ScHf4Zn5 intermetallic in P4/mmm, (101) face, t_film = 9.6 Å / DFT-PBEsol / density of states N(E) averaged over approximately EF ± 0.2 eV 0.979 states/eV per atom
Y5Pd4In in P4/mmm, (110) surface, 4.9 Å film / DFT-PBEsol (remark: doubtful) / density of states N(E) averaged over approximately EF ± 0.2 eV 0.622 states/eV per atom
Ta5Nb4Pt intermetallic in P4/mmm, (110) face, t_film = 9.3 Å / hybrid DFT (HSE06) / density of states N(E) averaged over approximately EF ± 0.2 eV 0.742 states/eV per atom
cobalt nickel silicide Co2NiSi3 in P-3m1, (10-10) face, t_film = 13.5 Å / DFT-PBEsol / density of states N(E) averaged over approximately EF ± 0.2 eV 0.586 states/eV per atom
TiAuAl in I4mm, (110) surface, 10.4 Å film / DFT-PBEsol / density of states N(E) averaged over approximately EF ± 0.2 eV 0.792 states/eV per atom
Ni4Zn intermetallic in I4/m, (110) face, t_film = 7.8 Å / DFT (r2SCAN) / density of states N(E) averaged over approximately EF ± 0.2 eV 0.976 states/eV per atom / spin polarization around the Fermi energy -65.33 % / highest spin moment of any atom 0.780 μ_B
Sc5PS4(010) surface in Immm, t_film = 10.3 Å / optB88-vdW / density of states N(E) averaged over approximately EF ± 0.2 eV 0.631 states/eV per atom
TaPtSe3Te in Cm, atomically thin sheet, 2-layer stack / r2SCAN+SOC / density of states N(E) averaged over approximately EF ± 0.2 eV 0.562 states/eV per atom
MgPd2 intermetallic in Pnma, (010) face, t_film = 8.2 Å / HISS / density of states N(E) averaged over approximately EF ± 0.2 eV 0.157 states/eV per atom
Au2AgZn4 intermetallic in R-3m, (0001) face, t_film = 6.9 Å / r2SCAN+SOC / density of states N(E) averaged over approximately EF ± 0.2 eV 0.345 states/eV per atom
SrCa2Al intermetallic, (110)-oriented film, thickness ≈ 8 Å, indices referred to the ordered cell, Y substituted for the outermost Ca / DFT-PBEsol / density of states N(E) averaged over approximately EF ± 0.2 eV 1.212 states/eV per atom
La4AgAl intermetallic in P4/mmm, (110) face, t_film = 10.9 Å / vdW-DF-cx / density of states N(E) averaged over approximately EF ± 0.2 eV 1.299 states/eV per atom
iridium aluminum boride Ir6Al2B, (111)-oriented film, thickness ≈ 9 Å, indices referred to the ordered cell, Cd substituted for the outermost Al / MS-PBEl / density of states N(E) averaged over approximately EF ± 0.2 eV 0.801 states/eV per atom
FeCoNi4 in Pmm2, (110) surface, 8.0 Å film / DFT (r2SCAN) / density of states N(E) averaged over approximately EF ± 0.2 eV 0.866 states/eV per atom / spin polarization around the Fermi energy -65.89 % / highest spin moment of any atom 3.200 μ_B
La2Cr2CSi2(100) surface in I4/mmm, t_film = 6.0 Å / hybrid DFT (HSE06) (remark: doubtful) / density of states N(E) averaged over approximately EF ± 0.2 eV 0.311 states/eV per atom
Ta2MoGa in P4/mmm, (110) surface, 7.0 Å film / rMS-RPBEl / density of states N(E) averaged over approximately EF ± 0.2 eV 0.732 states/eV per atom
hafnium cobalt germanide Hf2Co3Ge in P6_3/mmc, (10-10) face, t_film = 12.9 Å / hybrid DFT (HSE06) / density of states N(E) averaged over approximately EF ± 0.2 eV 0.498 states/eV per atom
Sc5SiSe4, (100)-oriented film, film thickness ~9 Å, {310}-oriented with respect to the parent cubic axes, S in place of the outermost Se / HSE12s / density of states N(E) averaged over approximately EF ± 0.2 eV 0.390 states/eV per atom
V3Mo intermetallic in Cmcm, (110) face, t_film = 14.6 Å / OFR2 / density of states N(E) averaged over approximately EF ± 0.2 eV 1.313 states/eV per atom
ytterbium palladium silicide YbPd2Si in Pnma, (010) face, t_film = 3.4 Å / hybrid DFT (HSE06) (remark: doubtful) / density of states N(E) averaged over approximately EF ± 0.2 eV 0.260 states/eV per atom
Sc5AsSe5(100) surface in C2/m, t_film = 11.4 Å / mBEEF / density of states N(E) averaged over approximately EF ± 0.2 eV 0.535 states/eV per atom
Ti2SnN in P63/mmc, (11-20) surface, 6.3 Å film / hybrid DFT (HSE06) / density of states N(E) averaged over approximately EF ± 0.2 eV 0.289 states/eV per atom
ErPd2In intermetallic in Fm-3m / DFT (r2SCAN) / density of states N(E) averaged over approximately EF ± 0.2 eV 1.105 states/eV per atom / average band velocity magnitude at EF 3.195 10⁵ m/s / spin polarization around the Fermi energy -58.54 % / highest spin moment of any atom 2.938 μ_B
Y3Pt2PdIn2Sn in Amm2 / optB88-vdW (remark: doubtful) / density of states N(E) averaged over approximately EF ± 0.2 eV 0.475 states/eV per atom
hafnium oxide Hf3O in P6_322, (11-20) face, t_film = 11.0 Å / hybrid DFT (HSE06) / density of states N(E) averaged over approximately EF ± 0.2 eV 0.480 states/eV per atom
Cu2VS4 in P-42m, sheet, 2 layers / r2SCAN+D3(BJ) / density of states N(E) averaged over approximately EF ± 0.2 eV 0.813 states/eV per atom
hafnium titanium phosphide Hf3TiP4 in P3m1, (11-20) face, t_film = 9.0 Å / r2SCAN+SOC / density of states N(E) averaged over approximately EF ± 0.2 eV 0.493 states/eV per atom
CoPt6Ni5 intermetallic in Cmmm, (010) face, t_film = 11.4 Å / DFT-PBEsol / density of states N(E) averaged over approximately EF ± 0.2 eV 1.344 states/eV per atom / spin polarization around the Fermi energy -49.28 % / highest spin moment of any atom 1.996 μ_B
YSc4Pd5 intermetallic in P4/mmm, (110) face, t_film = 7.0 Å / hybrid DFT (HSE06) / density of states N(E) averaged over approximately EF ± 0.2 eV 0.522 states/eV per atom
AuCu intermetallic in I4_1/amd, (101) face, t_film = 10.3 Å / hybrid DFT (HSE06) / density of states N(E) averaged over approximately EF ± 0.2 eV 0.237 states/eV per atom
strontium magnesium platinum silicide SrMg2PtSi in I4mm, (100) face, t_film = 8.8 Å / DFT-PBEsol / density of states N(E) averaged over approximately EF ± 0.2 eV 0.533 states/eV per atom
Nb2W2Mo intermetallic in Fmm2 / r2SCAN+rVV10 / density of states N(E) averaged over approximately EF ± 0.2 eV 0.521 states/eV per atom